Calculated properties

Compound, Space group, Case, Theory, Atomic volume [A^3/atom]
PdNiBaP4, I-4m2, -1.5% uniaxial strain along [100], PBEsol, 18.2
Cu2CsP, I41/amd, at 0.5 GPa, r2SCAN, 29.6